Task: estimate the PW6B95-D3(BJ)//ωB97X-D3(BJ) result for the reactant complex (RC) of MoF6(g) + Si(NH2)(OSiH3)3(g) → Mo(NHSi(OSiH3)3)F5(g) + HF(g) (singlet; second reactant: a molecular model of an amino group on oxide; surface modeled: silicon oxynitride) (remark: not checked against measurements).
Answer: enthalpy at 298 K relative to the separated reactants -54.2 kJ/mol

Q: What does PW6B95-D3(BJ)//ωB97X-D3(BJ) give for the reactant adduct in the vapor-phase protolysis step MoCl4 + HCOOH → Mo(HCOO)Cl3 + HCl (on the triplet surface) (remark: not checked against measurements)?
A: The enthalpy at 298 K relative to the separated reactants is -62.0 kJ/mol.

Task: estimate the ωB97M-V//ωB97X-D3(BJ) result for the entrance-channel complex of the gas-phase HfI4 + Si(CH3)(OSiH3)3 → Hf(CH3)I3 + SiI(OSiH3)3 reaction (singlet; second reactant: a molecular model of a methyl; surface modeled: a low-k organosilicate) (remark: not checked against measurements).
Answer: enthalpy at 298 K relative to the separated reactants -39.0 kJ/mol

Q: What does r2SCAN-D4//ωB97X-D3(BJ) give for an intermediate of the gas-phase oxidative addition Rh(EtCp) + SiH4 → RhH(EtCp)(SiH3) (S = 1, with both the original and the newly formed bonds) (remark: not checked against measurements)?
A: The enthalpy at 298 K relative to the separated reactants is -152.9 kJ/mol.

Task: estimate the ωB97M-V//ωB97X-D3(BJ) result for the reactant complex of the gas-phase reaction HfCpCl3 + Si(OOH)(OSiH3)3 → Hf(OOSi(OSiH3)3)Cl3 + CpH (singlet; second reactant: a molecular model of a hydroperoxide; surface modeled: silica) (remark: not checked against measurements).
Answer: enthalpy at 298 K relative to the separated reactants -60.2 kJ/mol

Q: What does PBE0-D3(BJ)//ωB97X-D3(BJ) give for the product complex in the RuOF3 + SiH3F abstraction channel of the gas-phase RuOF4 + SiH3 reaction (doublet state) (remark: not checked against measurements)?
A: The enthalpy at 298 K relative to the separated reactants is -369.6 kJ/mol.

Q: What does r2SCAN-D4//ωB97X-D3(BJ) give for the complexed product pair [SiCl2(CH3)(CH2CH2CH3)···SiCl(OSiH3)3] from the reaction of SiCl3(CH2CH2CH3) with Si(CH3)(OSiH3)3 in the gas phase (singlet; second reactant: a molecular model of a methyl; surface modeled: a low-k organosilicate) (remark: not checked against measurements)?
A: The enthalpy at 298 K relative to the separated reactants is -25.3 kJ/mol.

Task: estimate the ωB97M-V//ωB97X-D3(BJ) result for the post-reactive complex for SnCl2 + SiH4 → Sn(SiH3)Cl + HCl (silylation, gas phase) (spin-zero state) (remark: not checked against measurements).
Answer: enthalpy at 298 K relative to the separated reactants 104.9 kJ/mol

Q: What does PW6B95-D3(BJ)//ωB97X-D3(BJ) give for the reactant complex of the gas-phase abstraction Ti(N(CH3)2)4 + CH3 → Ti(CH3NCH2)(N(CH3)2)3 + CH4 (doublet state) (remark: not checked against measurements)?
A: The enthalpy at 298 K relative to the separated reactants is -8.9 kJ/mol.

Task: estimate the PW6B95-D3(BJ)//ωB97X-D3(BJ) result for the product complex of the gas-phase ligand exchange RhCp(CO)2 + AlH3 → RhH(CO)2 + AlH2Cp (spin-zero state) (remark: not checked against measurements).
Answer: enthalpy at 298 K relative to the separated reactants -103.1 kJ/mol

Q: What does ωB97M-V//ωB97X-D3(BJ) give for the product complex of the gas-phase ligand exchange SiH3N(CH3)2 + Al(CH3)3 → SiH2(CH3)(N(CH3)2) + AlH(CH3)2 (spin-zero state) (remark: not checked against measurements)?
A: The enthalpy at 298 K relative to the separated reactants is -110.6 kJ/mol.

Q: What does PW6B95-D3(BJ)//ωB97X-D3(BJ) give for the product adduct in the gas-phase ligand-exchange reaction of SiHCl3 with AlI3 to give SiCl3I and AlHI2 (spin-zero state) (remark: not checked against measurements)?
A: The enthalpy at 298 K relative to the separated reactants is 75.8 kJ/mol.

Q: What does PW6B95-D3(BJ)//ωB97X-D3(BJ) give for the pre-reactive complex for gas-phase ligand exchange between CuCl and SiH2I2 to form CuI and SiH2ClI (spin-zero state) (remark: not checked against measurements)?
A: The enthalpy at 298 K relative to the separated reactants is -103.3 kJ/mol.

Task: estimate the PW6B95-D3(BJ)//ωB97X-D3(BJ) result for the product complex of the gas-phase ligand exchange IrF6 + Al(C2H5)3 → Ir(C2H5)F5 + Al(C2H5)2F (quartet) (remark: not checked against measurements; strong spin-orbit coupling is left out).
Answer: enthalpy at 298 K relative to the separated reactants -568.4 kJ/mol

Task: estimate the PW6B95-D3(BJ)//ωB97X-D3(BJ) result for the product complex of the gas-phase reaction Hf(CH3O)3Cp + Si(OH)(NH2)3 → Hf(OSi(NH2)3)(CH3O)2Cp + CH3OH (singlet; second reactant: a molecular model of a silanol on nitride; surface modeled: silicon nitride) (remark: not checked against measurements).
Answer: enthalpy at 298 K relative to the separated reactants -72.3 kJ/mol

Q: What does PW6B95-D3(BJ)//ωB97X-D3(BJ) give for the reactant adduct in the vapor-phase protolysis step InCl3 + N2H4 → In(NH2NH)Cl2 + HCl (spin-zero state) (remark: not checked against measurements)?
A: The enthalpy at 298 K relative to the separated reactants is -116.8 kJ/mol.

Q: What does r2SCAN-D4//ωB97X-D3(BJ) give for the product adduct in the gas-phase ligand-exchange reaction of HfCl4 with AlI3 to give HfCl3I and AlClI2 (spin-zero state) (remark: not checked against measurements)?
A: The enthalpy at 298 K relative to the separated reactants is -71.9 kJ/mol.

Q: What does ωB97M-V//ωB97X-D3(BJ) give for the reactant complex of the gas-phase reaction HfI4 + cyclo[NHSiH2NHSiH2] → Hf(cyclo[NSiH2NHSiH2])I3 + HI (singlet; second reactant: a molecular model of a silazane ring of two Si; surface modeled: silicon nitride) (remark: not checked against measurements; a structure keeps a stray imaginary mode)?
A: The enthalpy at 298 K relative to the separated reactants is -91.4 kJ/mol.

Task: estimate the PBE0-D3(BJ)//ωB97X-D3(BJ) result for the reactant complex of the gas-phase oxidative addition RhCl(CO)2 + NH3 → RhH(NH2)Cl(CO)2 (singlet) (remark: not checked against measurements).
Answer: enthalpy at 298 K relative to the separated reactants -152.5 kJ/mol

Task: estimate the PW6B95-D3(BJ)//ωB97X-D3(BJ) result for the reactant complex of the gas-phase protolysis Pt(CH2CHCH2)2 + HCOOH → Pt(CH2CHCH2)(HCOO) + CH3CHCH2 (singlet) (remark: not checked against measurements).
Answer: enthalpy at 298 K relative to the separated reactants -28.2 kJ/mol

Task: estimate the PBE0-D3(BJ)//ωB97X-D3(BJ) result for a gas-phase ligand-exchange intermediate (reactants HfI4 + BH3, products HfHI3 + BH2I) (singlet, both breaking and forming bonds present) (remark: not checked against measurements).
Answer: enthalpy at 298 K relative to the separated reactants -99.7 kJ/mol

Task: estimate the r2SCAN-D4//ωB97X-D3(BJ) result for the product adduct in the gas-phase ligand-exchange reaction of MoI4 with AlH3 to give MoHI3 and AlH2I (on the triplet surface) (remark: not checked against measurements).
Answer: enthalpy at 298 K relative to the separated reactants -127.6 kJ/mol

Q: What does r2SCAN-D4//ωB97X-D3(BJ) give for the product adduct in the gas-phase ligand-exchange reaction of RuCl4 with BH3 to give RuHCl3 and BH2Cl (spin-zero state) (remark: not checked against measurements; a ground state's spin is unsure)?
A: The enthalpy at 298 K relative to the separated reactants is -131.8 kJ/mol.

Task: estimate the PBE0-D3(BJ)//ωB97X-D3(BJ) result for the reactant complex of the gas-phase oxidative addition Mo(CH2CHCH2)Cp(CO) + H2O → MoH(CH2CHCH2)Cp(OH)(CO) (spin-zero state) (remark: not checked against measurements).
Answer: enthalpy at 298 K relative to the separated reactants -73.3 kJ/mol

Task: estimate the r2SCAN-D4//ωB97X-D3(BJ) result for the gas-phase complex formed between TiCl4 and CH3CH(CH3)OH before protolysis releases HCl and leaves Ti(CH3CH(CH3)O)Cl3 (spin-zero state) (remark: not checked against measurements).
Answer: enthalpy at 298 K relative to the separated reactants -52.4 kJ/mol

Task: estimate the r2SCAN-D4//ωB97X-D3(BJ) result for the reactant complex of the gas-phase oxidative addition Ir(EtCp) + SiH2Cl2 → IrH(SiHCl2)(EtCp) (on the triplet surface) (remark: not checked against measurements; strong spin-orbit coupling is left out).
Answer: enthalpy at 298 K relative to the separated reactants -120.4 kJ/mol

Q: What does ωB97M-V//ωB97X-D3(BJ) give for the prereaction complex for gas-phase formation of Co(C2H5)I(CO)2(NO) from Co(CO)2(NO) and CH3CH2I by oxidative addition (OA) (spin-zero state) (remark: not checked against measurements; spin-contaminated)?
A: The enthalpy at 298 K relative to the separated reactants is -65.4 kJ/mol.

Q: What does PW6B95-D3(BJ)//ωB97X-D3(BJ) give for the prereactive complex in the gas-phase abstraction reaction of Ga(C2H5)3 with OH forming Ga(C2H4)(C2H5)2 and H2O (doublet state) (remark: not checked against measurements)?
A: The enthalpy at 298 K relative to the separated reactants is -194.7 kJ/mol.

Task: estimate the PBE0-D3(BJ)//ωB97X-D3(BJ) result for the reactant complex of the gas-phase abstraction Ir(EtCp)(cod) + OH → Ir(cyclo[CH2CH2CHCHCH2CHCHCH])(EtCp) + H2O (doublet; cod: 1,5-cyclooctadiene) (remark: not checked against measurements).
Answer: enthalpy at 298 K relative to the separated reactants -58.2 kJ/mol

Q: What does PBE0-D3(BJ)//ωB97X-D3(BJ) give for the reactant adduct in the vapor-phase protolysis step WOF4 + N2H4 → WO(NH2NH)F3 + HF (spin-zero state) (remark: not checked against measurements)?
A: The enthalpy at 298 K relative to the separated reactants is -105.2 kJ/mol.

Q: What does PBE0-D3(BJ)//ωB97X-D3(BJ) give for the reactant complex of the gas-phase protolysis MoCl4 + CH3CH(CH3)OH → Mo(CH3CH(CH3)O)Cl3 + HCl (triplet) (remark: not checked against measurements)?
A: The enthalpy at 298 K relative to the separated reactants is -78.4 kJ/mol.

Q: What does PW6B95-D3(BJ)//ωB97X-D3(BJ) give for an intermediate of the gas-phase ligand exchange Al(CH3)3 + AlH3 → AlH(CH3)2 + AlH2(CH3) (singlet, with both the old and the new bonds) (remark: not checked against measurements)?
A: The enthalpy at 298 K relative to the separated reactants is -123.7 kJ/mol.